{"compound": "Ba2IrGaN", "space_group": "P4/mmm, no. 123", "system": "nitrogen-site oxygen, 25% O", "method": "LDA", "mean density of states in a window of roughly ±0.4 eV centred on EF [states/eV per atom]": 0.566}
{"compound": "Ga2Al", "space_group": "P4/mmm, no. 123", "method": "LDA", "mean density of states in a window of roughly ±0.4 eV centred on EF [states/eV per atom]": 0.379}
{"compound": "Ca2ScPt4Si3", "space_group": "C222, no. 21", "system": "neutral silicon-site vacancy (8-fold site), 30-atom cell", "method": "HSE", "mean density of states in a window of roughly ±0.4 eV centred on EF [states/eV per atom]": 0.445}
{"compound": "Sr2PdNi3Sn4", "space_group": "P-4m2, no. 115", "system": "neutral tin-site vacancy (site 2 of 3), 30-atom cell", "method": "optB88-vdW", "mean density of states in a window of roughly ±0.4 eV centred on EF [states/eV per atom]": 0.696}
{"compound": "Pd9NiIn2", "space_group": "P4/mmm, no. 123", "system": "palladium-site copper (site 3 of 4), 1 in 18", "method": "GGA-PBEsol", "mean density of states in a window of roughly ±0.4 eV centred on EF [states/eV per atom]": 1.016}
{"compound": "NbRuIr2", "space_group": "P4/mmm, no. 123", "system": "iridium-site silver, 1 in 16", "method": "LDA", "mean density of states in a window of roughly ±0.4 eV centred on EF [states/eV per atom]": 0.700}
{"compound": "Hf2NbSb", "space_group": "P4/mmm", "method": "r²SCAN", "mean density of states in a window of roughly ±0.4 eV centred on EF [states/eV per atom]": 0.616}
{"compound": "AgCu4AuSn2", "space_group": "Amm2, no. 38", "system": "silver-site zinc, 1 in 4", "method": "GGA-PBEsol", "mean density of states in a window of roughly ±0.4 eV centred on EF [states/eV per atom]": 0.262}
{"compound": "Sc3Co2In4", "space_group": "P-6, no. 174", "method": "HSE", "mean density of states in a window of roughly ±0.4 eV centred on EF [states/eV per atom]": 0.292, "spin polarization near the Fermi level [%]": 4.82, "maximum site-projected spin moment [μB]": 1.344}
{"compound": "Ba3SrPt3", "space_group": "R-3, no. 148", "method": "GGA-PBEsol", "mean density of states in a window of roughly ±0.4 eV centred on EF [states/eV per atom]": 0.488}
{"compound": "tetragonal Nb4N3", "system": "nitrogen-site selenium (site 1 of 2), 1 in 15", "method": "GGA-PBEsol", "mean density of states in a window of roughly ±0.4 eV centred on EF [states/eV per atom]": 0.425}
{"compound": "NbFeNi2", "space_group": "I4/mmm, no. 139", "system": "niobium-site zirconium, 1 in 9", "method": "r²SCAN", "mean density of states in a window of roughly ±0.4 eV centred on EF [states/eV per atom]": 0.633, "spin polarization near the Fermi level [%]": -40.85, "total magnetization of the cell [μB]": 20.25, "maximum site-projected spin moment [μB]": 2.547}
{"compound": "Ca2PtPd3Al4", "space_group": "P-4m2, no. 115", "system": "neutral aluminum-site vacancy (site 3 of 3), 30-atom cell", "method": "GGA-PBEsol", "mean density of states in a window of roughly ±0.4 eV centred on EF [states/eV per atom]": 0.450}
{"compound": "Ru2Si", "space_group": "Pnma, no. 62", "system": "silicon-site silver, 1 in 8", "method": "r²SCAN", "mean density of states in a window of roughly ±0.4 eV centred on EF [states/eV per atom]": 0.859}
{"compound": "kappa-Co3AlC", "space_group": "Pm-3m, no. 221", "system": "aluminum-site silicon, 25% Si", "method": "HSE", "mean density of states in a window of roughly ±0.4 eV centred on EF [states/eV per atom]": 0.321}
{"compound": "Hf6GaSb2", "space_group": "P-62m", "method": "rMS-RPBEl", "mean density of states in a window of roughly ±0.4 eV centred on EF [states/eV per atom]": 0.390}
{"compound": "HfPtSe3Te", "space_group": "P1, no. 1", "method": "r²SCAN", "remark": "doubtful: the average over energy may be far from the value at the Fermi level itself, and can even change the other way", "mean density of states in a window of roughly ±0.4 eV centred on EF [states/eV per atom]": 0.214}
{"compound": "normal spinel nickel aluminum oxide", "method": "r²SCAN", "remark": "doubtful: the cells may differ in a second way, such as a distortion that only some of them made, so their differences needn't come from the stated change", "mean density of states in a window of roughly ±0.4 eV centred on EF [states/eV per atom]": 0.125}
{"compound": "tantalum(IV) sulfide (TaS2)", "system": "sulfur-site bismuth in a sheet, 1 in 24", "method": "LDA", "mean density of states in a window of roughly ±0.4 eV centred on EF [states/eV per atom]": 0.369}
{"compound": "MnNiSe3", "space_group": "R-3, no. 148", "method": "optB88-vdW", "remark": "not the ground state", "mean density of states in a window of roughly ±0.4 eV centred on EF [states/eV per atom]": 0.785, "spin polarization near the Fermi level [%]": -27.51, "maximum site-projected spin moment [μB]": 2.224}
{"compound": "Ti3SnH", "space_group": "Pm-3m", "system": "neutral H vacancy, 35-atom cell", "method": "GGA-PBEsol", "mean density of states in a window of roughly ±0.4 eV centred on EF [states/eV per atom]": 1.067}
{"compound": "Sc3Ge4", "space_group": "Cmcm, no. 63", "system": "neutral germanium interstitial, 42-atom cell", "method": "r²SCAN", "mean density of states in a window of roughly ±0.4 eV centred on EF [states/eV per atom]": 0.340}
{"compound": "MgSn4Se5", "space_group": "C2/m", "system": "Ge substituting for Sn (site 2 of 2), 1 in 12", "method": "r²SCAN", "mean density of states in a window of roughly ±0.4 eV centred on EF [states/eV per atom]": 0.045}
{"compound": "MnFe2Si", "space_group": "Fm-3m", "system": "In substituting for Si, 1 in 8", "method": "mBEEF", "remark": "doubtful: the run may have ended in a false, metastable or unconverged electronic or spin state", "mean density of states in a window of roughly ±0.4 eV centred on EF [states/eV per atom]": 1.034, "spin polarization near the Fermi level [%]": -26.34, "total magnetization of the cell [μB]": 45.75, "maximum site-projected spin moment [μB]": 2.629}
{"compound": "Sc2Co6B", "space_group": "Fm-3m", "system": "neutral B vacancy, 36-atom cell", "method": "r²SCAN", "mean density of states in a window of roughly ±0.4 eV centred on EF [states/eV per atom]": 0.703, "spin polarization near the Fermi level [%]": -77.64, "total magnetization of the cell [μB]": 21.82, "maximum site-projected spin moment [μB]": 1.514}
{"compound": "Zr4TaS10", "space_group": "C2/m, no. 12", "method": "rVV10", "mean density of states in a window of roughly ±0.4 eV centred on EF [states/eV per atom]": 0.300, "Hill shear modulus [GPa]": 25.65, "Young's modulus E in the Hill approximation [GPa]": 63.65, "Poisson's ratio (Voigt–Reuss–Hill average)": 0.241}
{"compound": "delta′-dititanium nitride", "space_group": "I4_1/amd, no. 141", "method": "MS2", "mean density of states in a window of roughly ±0.4 eV centred on EF [states/eV per atom]": 0.469}
{"compound": "Sc3ZnGa2", "space_group": "P4/mmm, no. 123", "method": "r²SCAN", "mean density of states in a window of roughly ±0.4 eV centred on EF [states/eV per atom]": 0.518}
{"compound": "La4SbAs2Te", "space_group": "P2/m", "system": "neutral Sb vacancy, 32-atom cell", "method": "MVS", "mean density of states in a window of roughly ±0.4 eV centred on EF [states/eV per atom]": 0.412}
{"compound": "WNi7", "space_group": "P-6m2", "system": "neutral W-on-Ni antisite (site 3 of 3), 24-atom cell", "method": "HISS", "remark": "doubtful: the average over energy may be far from the value at the Fermi level itself, and can even change the other way", "mean density of states in a window of roughly ±0.4 eV centred on EF [states/eV per atom]": 0.533}
{"compound": "In3N2As", "space_group": "P3m1, no. 156", "system": "nitrogen-site sulfur (site 1 of 2), 1 in 8", "method": "vdW-DF-cx", "mean density of states in a window of roughly ±0.4 eV centred on EF [states/eV per atom]": 0.157}
{"compound": "HfTiMoCo", "space_group": "F-43m, no. 216", "system": "neutral titanium-site vacancy, 32-atom cell", "method": "GGA-PBEsol", "mean density of states in a window of roughly ±0.4 eV centred on EF [states/eV per atom]": 1.072, "spin polarization near the Fermi level [%]": -2.31, "total magnetization of the cell [μB]": 0.815, "maximum site-projected spin moment [μB]": 0.076}